Computed values

## brannerite-type O6ThTi2
an independent-particle absorption spectrum (r2SCAN, shifted to HSE06's gap) results
remark: by direct transitions alone, 0.28 eV above the indirect gap
absorption onset (α = 1 μm⁻¹): 4.96 eV

## Br6Cd2Hg (C222)
r2SCAN+rVV10 with independent particles and HSE06's gap, where absorption reaches 1 per μm results
absorption onset (α = 1 μm⁻¹): 3.11 eV

## Na7SbS6 (R3)
r2SCAN with independent particles and HSE06's gap, where absorption reaches 1 per μm results
remark: 0.59 eV above the gap
absorption onset (α = 1 μm⁻¹): 2.31 eV

## As2BeK4 (R-3m)
an independent-particle absorption spectrum (r2SCAN, shifted to HSE06's gap) results
absorption onset (α = 1 μm⁻¹): 2.37 eV
ε∞ (IPA): 4.73
difference in optical absorption threshold between polarizations: 0.16 eV
theoretical absorption onset relative to the band gap: 0.82 eV